Computed values

At the HSE06 on r²SCAN geometries level, an O atom (bonded to 2 In and 2 Ga; 3.37 Å from the defect) at an O vacancy (charge +2; the missing O was bonded to 2 In, 1 Ga and 1 Zn; nearest metals In at 2.3 Å, Zn at 2.4 Å, In at 2.5 Å, Ga at 2.8 Å and Zn at 3.3 Å) in amorphous InGaZnO4 (remark: such values missed their lab check; a learned potential made the glass) shows a ¹⁷O quadrupolar coupling constant C_Q of -2.43 MHz.

According to ωB97X-D3(BJ), gaseous SnI2 (name: tin diiodide) has a Hirshfeld atomic charge of Sn of 0.35 e and a net charge on each I atom from Hirshfeld population analysis of -0.17 e.

At the optB88-vdW//r²SCAN+rVV10 level, MoO2Cl2 adsorbed on a full inhibitor layer of acetic acid (bound by AcOH + OH* → C2H3O2* + H2O; 3.9 per nm²) on amorphous Ta2O5 with 4.7 OH per nm² (1.27 nm² cell) (remark: not checked against measurements; one patch of a glass that a learned potential made; the slab has a lower form) shows a molecular adsorption energy, E(surface + molecule) − E(surface) − E(molecule) of -1.29 eV.

At the ωB97M-V//ωB97X-D3(BJ) level, the breakup of the free negative ion MoCl6⁻ into MoCl5⁻ and Cl fragments (remark: not checked against measurements; far from the other functionals) shows a ΔE of dissociation at 0 K of 1.66 eV.

At the RPBE level, P at an interstitial site in the Σ9(114)[1-10] symmetric tilt grain boundary of bcc W (1 P per 0.21 nm² of GB, tension ⊥ GB, 0 K, fixed lateral cell, 34-site bicrystal, min. lateral size 4.5 Å, GB–GB distance 13 Å) (remark: not checked against measurements) shows an ideal tensile strength change vs. pristine GB of -17.3 %.

According to r²SCAN+rVV10, monoclinic ZrO2, space group P21/c, with Sc on 6.25% and Ta on 6.25% of cation sites (zero external stress, random alloy modelled by one Zr28Sc2Ta2O64 SQS) has a ⟨ε^S⟩, static relative permittivity of 20.1, a lowest principal clamped static permittivity ε^S of 16.2, an intermediate principal clamped static permittivity ε^S of 21.2 and a maximum principal value of the clamped static dielectric tensor (constant strain) of 22.8.

According to DFT (r2SCAN), Mo-doped nonpolar orthorhombic ZrO2 (Pbcn) with 12.5% Mo and 6.25% compensating vacancies, both as fractions of the cation sites (zero external stress, random alloy modelled by one Zr26Mo4O64 SQS) (remark: not checked against measurements) has a min(a_pc, b_pc, c_pc) of 5.027 angstrom, a b_pc (a_pc ≤ b_pc ≤ c_pc) of 5.118 angstrom and a longest pseudocubic axis of 5.464 angstrom.

At the ωB97M-V//PBE0-D3(BJ) level, the gas-phase reaction CH2Cl2 → CH2Cl + Cl shows an enthalpy of bond dissociation at 298 K of 331.8 kJ mol⁻¹, a reaction Gibbs free energy at 298 K and 1 bar of 290 kJ mol⁻¹, a reaction Gibbs free energy at 500 K and 1 bar of 260 kJ mol⁻¹ and a reaction Gibbs free energy at 700 K and 1 bar of 230 kJ mol⁻¹.

At the LDA on r²SCAN+rVV10 geometries level, a shorted parallel-plate capacitor made of (0001)-oriented WZ ZnO and (111)-oriented, silicon-terminated CoSi2 electrodes (8-cation-layer film, CaF2-type CoSi2 strained to the film lattice, abrupt monodomain model) (remark: not checked against measurements; an electrode reconstructed; carriers spilled into the film in r2SCAN+rVV10, so barriers and fields reflect a pinned band edge, not the interface) shows an out-of-plane electric field in the film (negative when opposite to the polarization) of 4.5 MV/cm.

At the PBEsol on r²SCAN geometries level, a single interstitial Na atom in a-Ta50Si20N30 (largest interstitial voids as initial sites, relaxed, arithmetic mean over sites) (remark: not checked against measurements; a learned potential made the glass) shows a solution energy with respect to elemental bulk Na of 1.42 eV.

At the ωB97X-D3(BJ) level, gaseous RuBr2(CO) (name: dibromo(carbonyl)ruthenium) shows a centre-to-ligand Ru–Br distance of 2.380 angstrom, a d(Ru–C) of 1.814 angstrom, a θ_Br-Ru-Br of 166 deg and an angle Br-Ru-C of 97 deg.

According to B2GP-PLYP-D3(BJ)//ωB97X-D3(BJ), the gas-phase electron-impact dissociative ionization GeOBr2 + e⁻ → GeOBr⁺ (rearranged) + Br + 2e⁻ (remark: not checked against measurements) has a thermodynamic threshold energy at 0 K of 11.70 eV.

According to DD-PBE0 on HSE06 geometries, W on Ga's site in beta-Ga2O3 (C2/m) (charge +2, spin 1/2, on the Ga site with 6 O at a mean 2.00 Å, about Cs symmetry, nucleus: Ga with 4 O at 1.82 to 1.89 Å, 3.38 Å from the atom with the most spin, mean of 2 alike) has a ⁶⁹Ga quadrupole coupling constant of 25.3 MHz and a spin-up minus spin-down electron count in the atom's Voronoi cell of 0.007 electrons.

At the PBEsol on rescaled r²SCAN geometries level, a freestanding 2.99 nm thick membrane with (0001) surface orientation, made of Ru (P63/mmc, hexagonal) (14 monolayers) (remark: this method missed its lab check on elements' work functions) shows a Φ of 5.14 eV.

According to RPBE ΔSCF on r²SCAN+rVV10 geometries, a C atom (bonded to H, 2 C and Mg; one of 4 alike) of intact adsorbed MgCp2 on bare RuAl(110) (coverage 1.00 per nm²) (remark: not checked against measurements; partly dissociated, with a bond stretched by over 18%; at best metastable, as a reacted form is lower) has a core-level C 1s binding-energy shift (relative to C bonded to H, 2 C and Mg in gaseous MgCp2, after adding the adsorbate-free surface's work function) of -1.24 eV.

At the B2GP-PLYP-D3(BJ)//ωB97X-D3(BJ) level, the gas-phase dissociation ScCl2(OEt) → ScCl2 + OEt (remark: not checked against measurements; a structure keeps a stray imaginary mode) shows a bond cleavage energy at 0 K of 5.31 eV.

According to ωB97M-V/SMD//B3LYP-D4, the SiH(GeH3)F-H + H2O2 reaction (aqueous Si-H oxidation, cluster model of SiGe) (stepwise oxidative pathway, 1 M etchant, 3 added explicit waters) (remark: this method missed its lab check) has a reactant complex (RC) electronic energy relative to infinitely separated reactants of -30.2 kJ mol⁻¹, an electronic energy of the first transition state (Si–O bond formation with hydrogen transfer) with respect to the isolated reactants of -5.6 kJ mol⁻¹, an electronic energy ΔE of the addition intermediate referenced to the free reactants of -8.5 kJ mol⁻¹, an electronic energy of the second transition state relative to the separated reactants (H-O forms, Si-H breaks and O-O breaks) of 54.4 kJ/mol and an electronic energy of the post-reaction complex with respect to the separated reactants of -480.2 kJ mol⁻¹.

According to r²SCAN+rVV10, Zn and Si co-doped wurtzite AlN (8.33% and 8.33% of cation sites, respectively) ((0001) film, -1% epitaxial strain, one Al40Zn4Si4N48 SQS supercell) (remark: not checked against measurements) has a lattice parameter a of 3.070 angstrom and a cell length c of 5.016 angstrom.

At the r²SCAN+rVV10 level, a Mo atom (bonded to 6 F) of intact adsorbed MoF6 on Al2O3 (amorphous, 7.2 surface F per nm²) (coverage = 0.90/nm2) (remark: one small patch, and a learned potential made the glass; the surface is metastable, as it has a lower form; at best metastable, as a reacted form is lower) shows a smallest bond length d(Mo–F) of 1.80 angstrom, a longest Mo–F bond length of 1.95 angstrom and a perpendicular height above the outermost heavy atom of the adsorbate-free substrate of 1.5 angstrom.

According to DFT (r2SCAN), a random bcc Mo0.5Nb0.5 alloy has an average net Bader charge of Mo of -0.36 e and an average net Bader charge of Nb of 0.36 e.

At the ωB97X-D3(BJ) level, gaseous ZrBr3⁻ (triplet, anion of: zirconium tribromide) (remark: a ground state's spin is unsure) shows a Hirshfeld atomic charge of Zr of 0.09 e, a lowest net atomic charge on Br from Hirshfeld population analysis of -0.39 e, a maximum Hirshfeld atomic charge q_max(Br) of -0.34 e, a Hirshfeld atomic spin population of zirconium of 1.81, a lowest Hirshfeld atomic spin density among the Br atoms of 0.04 and a max. Hirshfeld spin on any one Br atom of 0.09.

At the ωB97M-V//ωB97X-D3(BJ) level, the gas-phase dissociative electron attachment e⁻ + InMe2(NHtBu) → InMe2 + NHtBu⁻ (remark: not checked against measurements) shows a thermodynamic threshold energy at 0 K of 2.30 eV.

At the HSE06 on r²SCAN+rVV10 geometries level, Na-doped zincblende Zn0.67Mg0.33O (4.17% cation substitution) with charge-compensating vacancies on 2.08% of the O sites (zero external stress, random alloy modelled by one Zn30Mg16Na2O47 SQS) (remark: this method missed its lab check) shows a calculated bandgap energy (counting any defect levels) of 2.91 eV.

At the transition-state theory on optB88-vdW//r²SCAN+rVV10 level, tetrakis(tert-butoxo)hafnium adsorbed on a full inhibitor layer of acetylacetone (enol) (bound by Hacac + OH* → C5H7O2* + H2O; 3.3 per nm²), less one molecule per cell, on a-HfO2 slab with 6.7 surface OH per nm² (slab cell with a surface area of 1.19 nm²) (remark: not checked against measurements; crowded by its periodic images; one patch of a glass that a learned potential made; with estimated vibrations) shows an Arrhenius activation energy for molecular desorption (250 °C) of 1.18 eV, a log10 of the first-order rate constant for molecular desorption in s⁻¹ at 150 °C of 6.8, a log10 of the first-order rate constant for molecular desorption in s⁻¹ at 250 °C of 9.5 and a log10 of the first-order rate constant for molecular desorption in s⁻¹ at 350 °C of 11.3.

At the r²SCAN+rVV10 level, polar orthorhombic (Pca21) Hf0.5Zr0.5O2 with Sc on 6.25% of the cation sites and Ta on 6.25% of the cation sites (stress-free, one quasi-random Hf14Zr14Sc2Ta2O64 cell, single domain, axis 1 the long one and 3 along the polarization as counted from fluorite) (remark: not checked against measurements) shows a C11 of 385 GPa, a C22 of 400 GPa, a C33 of 388 GPa, a C23 of 129 GPa, a C13 of 111 GPa and a C12 of 149 GPa.

At the one-shot HSE06 on r²SCAN+rVV10 orbitals and geometries level, a freestanding (001)-oriented ZrO2 thin film 6 cation layers thick, cut from the ferroelectric orthorhombic Pca2_1 phase (polar axis ∥ c, adsorbate-free, P+ and P− faces refer to the as-cut slab) (remark: not checked against measurements; the film left that phase as it relaxed, and what it became depends on the search) shows a slab energy in excess of the bulk crystal divided by the total area of both surfaces of 1.455 J m⁻² and an E − E(bulk monoclinic P21/c) of 466.4 meV per cation.

According to r²SCAN+rVV10, the reaction NH3(g) → N(surface) + 3/2 H2(g) on N adsorbed on clean Mo(100), coverage 5.1 nm⁻² (A = 0.79 nm² per surface cell) (remark: this method missed its lab check; r2SCAN+rVV10's magnetism here may be an artefact) has a cumulative average reaction energy up to this coverage, starting from zero of -1.73 eV.

According to binary-encounter-Bethe (BEB) theory on Hartree-Fock orbitals with an ωB97M-V threshold, gaseous MoF5(SMe) (name: pentafluoro(methanethiolato)molybdenum) (remark: not checked against measurements; Hartree-Fock's electronic state may differ from DFT's) has a total ionisation cross section σ_ion for 12 eV electrons of 0.185 Å², a total ionisation cross section σ_ion for 15 eV electrons of 0.713 Å², a total ionisation cross section σ_ion for 20 eV electrons of 2.22 Å², a total ionisation cross section σ_ion for 30 eV electrons of 6.35 Å², a total ionisation cross section σ_ion for 50 eV electrons of 10.8 Å² and a total ionisation cross section σ_ion for 70 eV electrons of 12.5 Å².

At the HSE06 on r²SCAN+rVV10 geometries level, La in place of Hf at the head-to-tail 90° domain wall on (011) in polar orthorhombic (Pca21) HfO2 (a twin that exchanges b and c, by the operation (a,c,b), charge -1, defect at (0.5, 0.5, 0) of the non-polar parent's cell, one defect per 74 Å² of wall) (remark: not checked against measurements; the two domains differ here, though by symmetry they shouldn't; the periodic cell distorts the wall's potential step; uncorrected for its images' field, which can attract the wall) shows an absolute energy difference between the two domains of 0.072 eV.

According to r²SCAN-D4/SMD//B3LYP-D4, the aqueous cleavage of the B-N bond of B(OH)2-NHB(NH2)2 (a cluster model of boron nitride) by F⁻ (3 further explicit waters, etchant at 1 mol/L, associative path) (remark: this method missed its lab check; the change with temperature is unreliable) has a log10 of the Eyring rate constant per bond (s⁻¹) at 80 °C and 1 M etchant of 1.8.

According to DFT-PBEsol, Mg and Ti co-doped wurtzite AlN (8.33% and 8.33% of cation sites, respectively) ((0001) film, -2% epitaxial strain, one Al40Mg4Ti4N48 SQS supercell) (remark: not checked against measurements) has a basal-plane static dielectric constant at fixed strain of 8.85 and an ε_33^S (static) of 11.05.

According to DFT (LDA), perovskite-structured LaLuO3 ((001) thin film, +1% in-plane biaxial strain, P21/m, pseudocubic setting with a ≤ b, single domain, clamped cell, 0 K) (remark: not checked against measurements) has a ⟨ε_s⟩ of 30.4, an out-of-plane static dielectric constant of 25.8, an ε_a(0) of 29.4, a static permittivity in the b direction of 35.9 and a static ε_r along c of 25.8.